{"compound": "cubic diamond (C)", "system": "Sr_C center, charge +1, 3 unpaired electrons", "method": "PBEsol", "remark": "from a small supercell, whose images affect the defect strongly", "on-site force constant of Sr (softest direction) [eV/Å²]": 24.1, "on-site force constant of Sr (intermediate direction) [eV/Å²]": 33.1, "on-site force constant of Sr (stiffest direction) [eV/Å²]": 33.8}